DFT results

crystal  system  theory  remark  result
splitting of surface-bound BH$_{2}$N(C(CH$_{3}$)(NCH$_{3}$))(CH$_{3}$) into surface-bound BHN(C(CH$_{3}$)(NCH$_{3}$))(CH$_{3}$) and one hydrogen adatom on the (111) face of rhodium  -  harmonic transition-state theory on r²SCAN+rVV10//rev-vdW-DF2  the same calculation in rev-vdW-DF2 missed its lab check on barriers; a lower, chelated state may have been missed; the slab's lower magnetic state isn't used  log10 of the forward rate constant in s⁻¹ at 200 °C 13.0; log10 of the forward rate constant in s⁻¹ at 300 °C 13.1; log10 of the forward rate constant in s⁻¹ at 400 °C 13.1
NH$_{3}$* → NH$_{2}$* + H* step on a η2-CuAl(001) slab with Al/Cu termination, Miller indices referred to axes b < c < a  -  harmonic transition-state theory on RPBE//rev-vdW-DF2  -  log10 of the forward rate constant in s⁻¹ at 200 °C 3.4; log10 of the forward rate constant in s⁻¹ at 300 °C 5.0; log10 of the forward rate constant in s⁻¹ at 400 °C 6.1; log₁₀(k_−1/s⁻¹), reverse step, per site with θ = 1 for each reacting adsorbate, T = 300 °C 2.4; reactive sticking coefficient at 300 °C (log10) -4.7
reaction Mo(PhEt)* → Mo* + PhEt* on Mo(321)  PhEt: ethylbenzene  harmonic transition-state theory on r²SCAN+rVV10//rev-vdW-DF2  the same calculation in rev-vdW-DF2 missed its lab check on barriers; an adsorbate's ring lies on the surface, and has nearly left its metal; the barrier may be too low, as DFT didn't follow the whole path  log10 of the forward rate constant in s⁻¹ at 200 °C 3.2; log10 of the forward rate constant in s⁻¹ at 300 °C 5.0; log10 of the forward rate constant in s⁻¹ at 400 °C 6.3
dissociation of Al(CH$_{3}$CH(CH$_{2}$)CH$_{3}$)3* into Al(CH$_{3}$CH(CH$_{2}$)CH$_{3}$)2* and CH$_{3}$CH(CH$_{2}$)CH$_{3}$* on Al-terminated NiAl(100)  -  harmonic transition-state theory on r²SCAN+rVV10//rev-vdW-DF2  the same calculation in rev-vdW-DF2 missed its lab check on barriers  log10 of the forward rate constant in s⁻¹ at 200 °C 11.8; log10 of the forward rate constant in s⁻¹ at 300 °C 12.0; log10 of the forward rate constant in s⁻¹ at 400 °C 12.1; log₁₀(k_−1/s⁻¹), reverse step, per site with θ = 1 for each reacting adsorbate, T = 300 °C 2.2; reactive sticking coefficient at 300 °C (log10) 0.0
the reaction CH3CH2OH* → CH3CH2O* + H* on Ir(111) precovered with 2.9 PF3 per nm²  1.03 nm² cell  harmonic transition-state theory on rev-vdW-DF2  this method missed its lab check on clean surfaces' barriers  log10 of the forward rate constant in s⁻¹ at 200 °C 7.1; log10 of the forward rate constant in s⁻¹ at 300 °C 8.0; log10 of the forward rate constant in s⁻¹ at 400 °C 8.7; log₁₀(k_−1/s⁻¹), reverse step, per site with θ = 1 for each reacting adsorbate, T = 300 °C 9.3
elementary step SiHCl$_{3}$* → SiCl$_{3}$* + H* on the Si termination of NbSi$_{2}$(10$\bar{1}$2) at 5.2 nm⁻² I precoverage  1.53 nm² of surface per periodic cell  harmonic transition-state theory on RPBE//rev-vdW-DF2  the surface itself rearranges; may be too fast, as any rise to the separated fragments isn't counted; the reactant is unbound in this method, so this means little  log10 of the forward rate constant in s⁻¹ at 200 °C -1.5; log10 of the forward rate constant in s⁻¹ at 300 °C 0.8; log10 of the forward rate constant in s⁻¹ at 400 °C 2.5
transfer of the cyclopentadienyl ring from adsorbed CpAl(N(CH$_{3}$)$_{2}$)2 to the Al/Ru-terminated RuAl(110) surface to leave adsorbed Al(N(CH$_{3}$)$_{2}$)2  -  harmonic transition-state theory on rev-vdW-DF2  this method missed its lab check on barriers; an adsorbate's ring lies on the surface, and has nearly left its metal  log10 of the forward rate constant in s⁻¹ at 200 °C 6.3; log10 of the forward rate constant in s⁻¹ at 300 °C 7.7; log10 of the forward rate constant in s⁻¹ at 400 °C 8.7
CH$_{2}$C(O)O(a) → CHC(O)O(a) + H(a) on the Pt(111) facet  -  harmonic transition-state theory on r²SCAN+rVV10//rev-vdW-DF2  the same calculation in rev-vdW-DF2 missed its lab check on barriers  log10 of the forward rate constant in s⁻¹ at 200 °C 6.8; log10 of the forward rate constant in s⁻¹ at 300 °C 8.0; log10 of the forward rate constant in s⁻¹ at 400 °C 8.8; log₁₀(k_−1/s⁻¹), reverse step, per site with θ = 1 for each reacting adsorbate, T = 300 °C 6.6
O$_{3}$* → O$_{2}$* + O* on Ru(10$\bar{1}$5) at a TMM precoverage of 2.2 nm⁻²  1.35 nm² cell, tmm: trimethylenemethane  harmonic transition-state theory on optB88-vdW//rev-vdW-DF2  the same calculation in rev-vdW-DF2 missed its lab check on clean surfaces' barriers; an adsorbed state may be short-lived; it may split as it lands; the layer has a lower arrangement that the search missed; the layer rearranges into a higher form than its reference, and a lower one may exist; the search may have missed a lower arrangement of the layer; the barrier may be far too high, as the top wasn't joined to the reactant; no saddle, as the path falls straight to the products; further bonds break past the saddle  log10 of the forward rate constant in s⁻¹ at 200 °C 4.1; log10 of the forward rate constant in s⁻¹ at 300 °C 5.6; log10 of the forward rate constant in s⁻¹ at 400 °C 6.7
reaction HMe-amd* → Me-amd* + H* on Al/Cu-terminated θ-CuAl2(101)  HMe-amd: N,N'-dimethylacetamidine, Me-amd: N,N'-dimethylacetamidinate  harmonic transition-state theory on optB88-vdW//rev-vdW-DF2  the same calculation in rev-vdW-DF2 missed its lab check on barriers  log10 of the forward rate constant in s⁻¹ at 200 °C 6.0; log10 of the forward rate constant in s⁻¹ at 300 °C 7.0; log10 of the forward rate constant in s⁻¹ at 400 °C 7.8; log₁₀(k_−1/s⁻¹), reverse step, per site with θ = 1 for each reacting adsorbate, T = 300 °C 2.3; reactive sticking coefficient at 300 °C (log10) 0.0
elementary step SiH$_{4}$* → SiH$_{3}$* + H* on the Si termination of NiSi$_{2}$(111) at 9.5 nm⁻² Cl precoverage  1.15 nm² of surface per periodic cell  harmonic transition-state theory on optB88-vdW//rev-vdW-DF2  the same calculation in rev-vdW-DF2 missed its lab check on clean surfaces' barriers; the surface itself rearranges; the layer rearranges into a higher form than its reference, and a lower one may exist  log10 of the forward rate constant in s⁻¹ at 200 °C -6.6; log10 of the forward rate constant in s⁻¹ at 300 °C -3.6; log10 of the forward rate constant in s⁻¹ at 400 °C -1.6; log₁₀(k_−1/s⁻¹), reverse step, per site with θ = 1 for each reacting adsorbate, T = 300 °C 4.2; log10 γ (reaction probability per gas-phase collision with the surface, no blocking by the layer, 300 °C) -14.7
NiCl(a) → Ni(a) + Cl(a) dissociation step on the Al-terminated Ni$_{2}$Al$_{3}$(10$\bar{1}$1) facet  -  harmonic transition-state theory on rev-vdW-DF2  this method missed its lab check on barriers  log10 of the forward rate constant in s⁻¹ at 200 °C 9.1; log10 of the forward rate constant in s⁻¹ at 300 °C 9.7; log10 of the forward rate constant in s⁻¹ at 400 °C 10.1; log₁₀(k_−1/s⁻¹), reverse step, per site with θ = 1 for each reacting adsorbate, T = 300 °C 10.8
reaction Ti(N(CH3)2)2Cl2* → Ti(N(CH3)2)Cl2* + N(CH3)2* on Al-terminated γ-TiAl(110) precovered with 3.7 N(CH3)2 per nm²  1.37 nm² of surface per periodic cell  harmonic transition-state theory on r²SCAN+rVV10//rev-vdW-DF2  the same calculation in rev-vdW-DF2 missed its lab check on clean surfaces' barriers; the layer rearranges into a higher form than its reference, and a lower one may exist; the slab's lower magnetic state isn't used; may be too fast, as any rise to the separated fragments isn't counted  log10 of the forward rate constant in s⁻¹ at 200 °C -17.3; log10 of the forward rate constant in s⁻¹ at 300 °C -13.0; log10 of the forward rate constant in s⁻¹ at 400 °C -10.0; log10 γ (reaction probability per gas-phase collision with the surface, no blocking by the layer, 300 °C) -25.6
ZrF$_{4}$* + H* ⟶ ZrF$_{3}$* + HF* on the Al-terminated (110) slab of ZrAl$_{3}$ in the D0₂₃ structure  -  harmonic transition-state theory on rev-vdW-DF2  this method missed its lab check on barriers; a lower minimum lies just before the saddle  log10(k$_{f}$/s⁻¹) at 200 °C, per site at unit coverages -18.4; log10(k$_{f}$/s⁻¹) at 300 °C, per site at unit coverages -12.6; log10(k$_{f}$/s⁻¹) at 400 °C, per site at unit coverages -8.6
the reaction SiI3CH3* → SiI2CH3* + I* on Si-terminated Mo5Si3(110)  -  harmonic transition-state theory on optB88-vdW//rev-vdW-DF2  the same calculation in rev-vdW-DF2 missed its lab check on barriers; DFT didn't follow the whole path  log10 of the forward rate constant in s⁻¹ at 200 °C 11.2; log10 of the forward rate constant in s⁻¹ at 300 °C 11.5; log10 of the forward rate constant in s⁻¹ at 400 °C 11.6; log₁₀(k_−1/s⁻¹), reverse step, per site with θ = 1 for each reacting adsorbate, T = 300 °C -3.2; reactive sticking coefficient at 300 °C (log10) 0.0
elementary step Al(C$_{2}$H$_{5}$)$_{3}$* → Al(C$_{2}$H$_{5}$)$_{2}$* + C$_{2}$H$_{5}$* on RhAl(110) (Al/Rh termination) precovered with 9.9 F per nm²  1.01 nm² of surface per periodic cell  harmonic transition-state theory on RPBE//rev-vdW-DF2  the surface itself rearranges; the layer rearranges into a lower form than its reference; it may split as it lands; the layer has a lower arrangement that the search missed; counts from the reactant's rearranged layer; the top may be too high, as its layer is in a higher form than the reactant's; the search may have missed a lower arrangement of the layer; may include a further rebuilding of the surface; may be too fast, as any rise to the separated fragments isn't counted  log10 of the forward rate constant in s⁻¹ at 200 °C 11.1; log10 of the forward rate constant in s⁻¹ at 300 °C 11.4; log10 of the forward rate constant in s⁻¹ at 400 °C 11.5